First-principles data

1. c-C(CHCH)CHCHCHCHCH/Ru(10-15): rev-vdW-DF2 d(C_ads–Ru_surf), shortest 2.07 Å, max. C-C bond length (adsorbate) 1.46 Å